Computed values

Crystal	Case	Theory	Remark	⁴⁷Ti QCC [MHz]
tetragonal strontium titanium trioxide	Os substituting for Ti (Os<sub>Ti</sub>), charge 0, spin 1, about C1 symmetry, nucleus: Ti with 6 O at 1.89 to 2.02 Å, 3.94 Å from the atom with the most spin	r2SCAN on HSE06 geometries	not checked against measurements; some of the distortion may be the host's own	8.80
beta-trisilicon tetranitride	complex of Ti substituting for Si and Mg substituting for Si (Ti<sub>Si</sub>–Mg<sub>Si</sub>), charge -1, spin 1/2, about C1 symmetry, nucleus: Ti with 4 N at 1.77 to 1.91 Å, part of the defect, 4.59 Å from the atom with the most spin	DD-PBE0 on HSE06 geometries	not checked against measurements	-29.2